At the DFT-r2SCAN level, radium barium copper arsenide (RaBaCu₄As₄) in P4mm shows a theoretical density of 7.45 g/cm^3, an E_hull (compound itself excluded from the hull) of 32 meV atom⁻¹, a cohesion energy of 3.61 eV atom⁻¹ and a N(E_F) of 0.36 per eV per atom.
At the r2SCAN, averaged at 300 K level, α-tin monoselenide shows an average effective mass of holes of 0.46 m₀. Measurements on it find a hole mass of 0.15 m_e (orthorhombic, distorted NaCl).
According to PET-OMAD, anharmonic (SCPH), at 300 K (on a structure that the potential relaxed and DFT didn't), cubic CsSnBr3 in Pm-3m (temperature: 300) has a mean atomic volume at 300 K by SCPH with a machine-learned force field (MLFF) of 39.20 Å³ per atom.
According to DFT-HSE06, sodium nickel sulfide (Na₂Ni₃S₄) in Fddd has a theoretical minimum direct energy gap of 2.06 eV.
At the DFT-r2SCAN level, TlBiSe₂ (thallium bismuth selenide) in R3̄m shows a static dielectric constant κ of 98.2.
At the DFT-HSE06 level, CaZnBr4 in I41/a shows a theoretical band gap of 4.61 eV.
According to DFT (LDA), the K-Au-Tl compound K₂Au₃Tl in Pmma has a magnetic moment of 0.00 μB/atom.
At the DFT-r2SCAN level, RbTiF5 in C2/m shows a ΔE_f of -3.56 eV atom⁻¹.